formula	space group	functional	remark	energy of mixing ΔE_mix (reference states: LaPdZnGa2 and LaPdHgGa2, both in space group I-4m2) [meV per atom]
La2Pd2ZnHgGa4	C222	r2SCAN+SOC	doubtful: the cell and its end members may not have kept one structure	-4.225